DFT results

Compound & Symmetry & Theory & Result \\
\hline
ThPa4O10 & R-3m & r²SCAN & volume 13.7 Å³/atom \\
cesium mercury cadmium fluoride CsHgCdF6 & C2/m & r²SCAN & energy above hull 42 meV/atom; cohesive energy 2.91 eV/atom; density 5.56 g/cm³; formation energy with spin-orbit coupling -2.079 eV/atom \\